| Compound | Symmetry | System | experimental value | Theory | Result |
|---|---|---|---|---|---|
| ZrMnAs2 | P-3m1 | - | - | r2SCAN | theoretical density 5.57 g cm⁻³; formation energy ΔE_cp relative to the most competing phases 185 meV per atom; cohesive energy per atom 4.37 eV per atom; density of states at the Fermi energy 0.35 per eV per atom |
| Y2ZrGeSe6 | Fdd2, #43 | spin-paired calculation | - | r2SCAN+rVV10 | theoretical density 5.05 g cm⁻³; cohesive energy per atom 5.05 eV per atom |
| AlZrMoS5 | R-3m, #166 | - | - | r2SCAN+rVV10 | theoretical density 3.94 g cm⁻³; formation energy ΔE_cp relative to the most competing phases 44 meV per atom; cohesive energy per atom 5.21 eV per atom; density of states at the Fermi energy 0.24 per eV per atom |
| Ba2RuO6 | P-1, #2 | - | - | r2SCAN | theoretical density 5.27 g cm⁻³; formation energy ΔE_cp relative to the most competing phases 13 meV per atom; cohesive energy per atom 4.97 eV per atom |
| AlNb3O6 | P-1 | - | - | r2SCAN | theoretical density 6.09 g cm⁻³; cohesive energy per atom 6.59 eV per atom |
| elemental sulfur | R-3, #148 | - | S (octahedral (orthorhombic), Fddd): density = 2.07 g/cm³ (273 K) | r2SCAN+D4 | theoretical density 2.14 g cm⁻³; formation energy ΔE_cp relative to the most competing phases 47 meV per atom |
| CsFeI3 | C2/c, #15 | - | - | r2SCAN+U+rVV10 | theoretical density 4.90 g cm⁻³; formation energy ΔE_cp relative to the most competing phases -9 meV per atom |
| InIrO | P4/nmm | - | - | r2SCAN | theoretical density 11.57 g cm⁻³; formation energy ΔE_cp relative to the most competing phases 476 meV per atom; cohesive energy per atom 4.72 eV per atom; density of states at the Fermi energy 0.60 per eV per atom |
| BaLaSn2N3 | P1, #1 | - | - | r2SCAN | theoretical density 5.23 g cm⁻³; formation energy ΔE_cp relative to the most competing phases 66 meV per atom; cohesive energy per atom 4.52 eV per atom; density of states at the Fermi energy 0.16 per eV per atom |
| Cu20Fe2O13 | C2, #5 | - | - | r2SCAN+U | theoretical density 5.67 g cm⁻³; formation energy ΔE_cp relative to the most competing phases 37 meV per atom |
| NiAu2ZrO4 | C2/c, #15 | - | - | r2SCAN+U | theoretical density 9.40 g cm⁻³; formation energy ΔE_cp relative to the most competing phases 100 meV per atom |
| Cr2SnGe | P-3m1, #164 | - | - | r2SCAN | theoretical density 5.89 g cm⁻³; formation energy ΔE_cp relative to the most competing phases 51 meV per atom; cohesive energy per atom 3.48 eV per atom; density of states at the Fermi energy 0.11 per eV per atom |
| Ti3NbO8 | P2/m, #10 | - | - | r2SCAN | theoretical density 4.69 g cm⁻³; formation energy ΔE_cp relative to the most competing phases 15 meV per atom; cohesive energy per atom 6.78 eV per atom; density of states at the Fermi energy 0.39 per eV per atom |
| Bi2HgSe4 | R-3m, #166 | - | - | r2SCAN+rVV10 | theoretical density 8.11 g cm⁻³; formation energy ΔE_cp relative to the most competing phases 36 meV per atom; cohesive energy per atom 2.73 eV per atom |
| In2MoO5 | P1 | - | - | r2SCAN+U | theoretical density 6.75 g cm⁻³; formation energy ΔE_cp relative to the most competing phases 72 meV per atom |
| Cs3SbTe4 | I-43m | - | - | r2SCAN+rVV10 | theoretical density 4.60 g cm⁻³; formation energy ΔE_cp relative to the most competing phases 37 meV per atom; cohesive energy per atom 2.73 eV per atom |
| Cu5InSe4 | P2_1, #4 | - | - | r2SCAN+rVV10 | theoretical density 6.47 g cm⁻³; formation energy ΔE_cp relative to the most competing phases 82 meV per atom; cohesive energy per atom 3.63 eV per atom; density of states at the Fermi energy 0.00 per eV per atom |
| Mg2ZrAu | P-3, #147 | - | - | r2SCAN | theoretical density 6.83 g cm⁻³; formation energy ΔE_cp relative to the most competing phases 21 meV per atom; cohesive energy per atom 3.53 eV per atom; density of states at the Fermi energy 0.48 per eV per atom |
| Zn3O | Pc, #7 | - | - | r2SCAN | theoretical density 6.46 g cm⁻³; formation energy ΔE_cp relative to the most competing phases 49 meV per atom; cohesive energy per atom 2.58 eV per atom; density of states at the Fermi energy 0.13 per eV per atom |
| InRuO3 | R32 | - | - | r2SCAN | theoretical density 7.55 g cm⁻³; formation energy ΔE_cp relative to the most competing phases 172 meV per atom; cohesive energy per atom 4.73 eV per atom |
| zinc-blende cobaltous oxide | F-43m, #216 | - | CoO (Fm-3m): density = 6.46 g/cm³ | r2SCAN+U | theoretical density 5.23 g cm⁻³; formation energy ΔE_cp relative to the most competing phases 11 meV per atom |
| Cr5AlC4 | P63/mmc | - | - | PBEsol | theoretical density 5.92 g cm⁻³; formation energy ΔE_cp relative to the most competing phases 141 meV per atom; density of states at the Fermi energy 0.92 per eV per atom |
| SrFeAsO | P2_1/m, #11 | - | - | r2SCAN | theoretical density 5.50 g cm⁻³; formation energy ΔE_cp relative to the most competing phases -11 meV per atom; cohesive energy per atom 4.60 eV per atom; density of states at the Fermi energy 0.12 per eV per atom |
| Ni2SnO5 | C2/c, #15 | - | - | r2SCAN+U+rVV10 | theoretical density 6.51 g cm⁻³; formation energy ΔE_cp relative to the most competing phases 94 meV per atom |